{"compound": "ZnHg2S2Se", "space_group": "P1, #1", "method": "PBE0", "remark": "doubtful: it includes the strain energy of another functional's geometry", "energy of mixing from Hg3S2Se and Zn3S2Se in the Cm structure [meV/atom]": 7.407}